First-principles data

compound & symmetry & system & expt. & theory & remark & me* [m₀] \\
\hline
MgCdZn2O4 & Pm & +1.6% biaxial strain in the (001) plane & - & LDA & - & 0.13 \\
SnGeS2 & Pmc2_1 & - & - & PBE+rVV10L & - & 0.32 \\
Cs2PbSnBr6 & Fm-3m & +0.8% uniaxial strain parallel to [001] & - & LDA & doubtful: the result may have an error that comes from the set-up or the analysis & 0.12 \\
Sn2GeSiO8 & Cmm2 & - & - & PBE & - & 0.22 \\
In2AlGaO6 & R3 & +0.75% shear strain between [1-100] and [0001] & - & PBEsol & - & 0.23 \\
Ga3AlN4 & P3m1 & - & - & LDA & - & 0.23 \\
orthorhombic tridymite (SiO2) & C222_1 & -1% uniaxial strain parallel to [100] & SiO2 (amorphous): electron mass 0.5 m_e (film, tunnelling effective mass, thermally grown thin oxide, Fowler-Nordheim tunnelling) & PBEsol & - & 0.55 \\
LiSbSe2 & Cm & - & - & PBE & doubtful: the gap is so narrow that the bands may be inverted & 0.06 \\
Sr3V2O8 & R-3m & - & - & PBEsol & - & 1.99 \\
Mg2SnSiN4 & I-4 & +1.5% biaxial strain in the (100) plane & - & PBEsol & - & 0.25 \\
Ga2LuAlO6 & R3 & - & - & r2SCAN & - & 0.32 \\
AgAlPt3O8 & R3m & under biaxial strain of -2% in the (0001) plane & - & PBE & - & 0.98 \\
SrCaHf2O6 & Fm-3m & - & - & PBEsol & - & 0.48 \\
HfSnO4 & P21212 & - & - & LAK & - & 0.40 \\
TiSiO4 & Pmc2_1 & - & - & PBEsol & doubtful & 2.20 \\
Sc2InAlN4 & Pmmm & - & - & PBEsol & - & 0.27 \\
cubic KTaO3 & - & - & electron mass 0.69 m_e (perovskite) & PBEsol & - & 0.39 \\
PbSiN2 & P3m1 & - & - & PBE+D3(BJ) & doubtful & 0.58 \\
Hf3ZrO8 & P1 & under biaxial strain of -0.75% in the (001) plane & - & r2SCAN & - & 1.77 \\
4H-SiC & - & - & electron mass 0.36 m_e (4H, 300 K) & GFN1-xTB (tight binding) & - & 0.54 \\
CuGaSSe & Cc & under biaxial strain of -2.4% in the (100) plane & - & AM05+U & - & 0.13 \\
YTlOSe & Pmm2 & under biaxial strain of -0.8% in the (010) plane & - & PBEsol & - & 0.43 \\
FeSi-type RuSi & - & - & - & r2SCAN & doubtful: the gap is so narrow that the bands may be inverted & 1.06 \\
Pb2ZrTiO6 & P4/mmm & at 6 GPa & - & PBE & doubtful & 0.77 \\